According to HSE06 + a hydrogenic model with r2SCAN's band mass, a tellurium atom occupying an arsenic lattice site (Te_As) in luzonite-type AlAs4Ga3 (ordered alloy) (remark: this method missed its lab check) has a (+/0) charge transition level above the VBM of 1.67 eV and a donor ionization energy (+/0) of 0.00 eV.

At the LAK on r2SCAN geometries level, an In atom (bonded to 5 O; to 6 O without the defect; 3.43 Å from the defect) at an O vacancy with one H 3.2 Å away (charge -1; as H on metal; the missing O was bonded to 4 In; the metals nearest to the vacant site are In at 1.8 Å, In at 1.8 Å, In at 2.4 Å, In at 3.8 Å and In at 3.8 Å) in amorphous In-Ga oxide (In:Ga = 3:1) (remark: such values missed their lab check, which had only other elements; a learned potential made the glass; metals trap two of the electrons, and in HSE06 such forms are almost never as stable as charge +1) shows a QCC C_Q for In-115 of 302 MHz.

According to ωB97M-V/C-PCM//B3LYP-D4, the aqueous oxidation of the Si-C bond of SiF3-CH2SiH3 (a cluster model of SiC or SiCO) by HO2⁻ (3 further explicit waters, etchant at 1 mol/L, multistep oxidation) (remark: this method missed its lab check; the change with temperature is unreliable; probably too high, as this functional overestimates saddles with a long O-O bond) has a log10(k_Eyring/s⁻¹) per bond at 80 °C with 1 mol/L etchant of -6.4.

At the RPBE ΔSCF on r2SCAN+rVV10 geometries level, an O atom (in C3H7O; bonded to C, and to Ti of the surface) of the adsorbed product of the step Ti(OiPr)4 → Ti(OiPr)3* + OiPr* on bare TiN(100) (coverage 0.86 per nm²) (remark: not checked against measurements; not fully relaxed in its magnetic state; the product may have lower forms; the hole is probably overscreened in this small cell) shows a core-level O 1s binding-energy shift (relative to O bonded to C and Ti in gaseous Ti(OiPr)4, after adding the adsorbate-free surface's work function) of -2.34 eV.

According to harmonic transition-state theory on optB88-vdW//rev-vdW-DF2, the reaction Ti(CH3)Cl3* → Ti(CH2)Cl3* + H* on Si/Ti-terminated C54-TiSi2(131) (axes a < b < c) (remark: the same calculation in rev-vdW-DF2 missed its lab check on barriers; a lower path, on which other bonds change too, may exist; it probably has a faster way to split) has a 200 °C forward rate constant, log10(k/s⁻¹) of 0.8, a 300 °C forward rate constant, log10(k/s⁻¹) of 3.0, a 400 °C forward rate constant, log10(k/s⁻¹) of 4.5, a log10 of the reverse rate constant in s⁻¹ at 300 °C, per site at unit coverages of 0.2 and a log10 of the reaction probability per gas-surface collision at 300 °C of 0.0.

According to DD-PBE0 on HSE06 geometries, an aluminum atom occupying a hafnium lattice site next to an yttrium atom occupying a hafnium lattice site (Al_Hf–Y_Hf) in monoclinic hafnia (P2_1/c) (charge -1, spin 1/2, about C1 symmetry, nucleus: O with 3 Hf at 2.04 to 2.13 Å, 4.9 Å from the atom with the most spin) (remark: this charge is never the stable one) has an isotropic ¹⁷O HFCC of -2.95 MHz, an axial component of the ¹⁷O hyperfine tensor, (A∥ − A_iso)/2 of -2.53 MHz and a Voronoi atomic spin population ρ of 0.014 electrons.

According to optB88-vdW//rev-vdW-DF2, I/RhAl(110) (Al/Rh termination, Cl precoverage 6.9 nm⁻²) (lateral cell area: 1.01 nm²) (remark: the same calculation in rev-vdW-DF2 missed its lab check on clean surfaces) has an adsorption energy, with more negative values meaning stronger binding of -2.43 eV and a shift in adsorption energy vs. the clean surface (positive if weaker) of 0.63 eV.

According to rev-vdW-DF2, the reaction Co(EtCp)2* + H* → Co(EtCp)* + EtCpH* on Co(0001) (EtCpH: 1-ethylcyclopentadiene) (remark: this method missed its lab check; the path may rise further; an H atom lies under the surface at this top, so a lower path may exist; only an estimate, as no saddle converged) has an activation barrier from reactants adsorbed at infinite separation of 1.24 eV.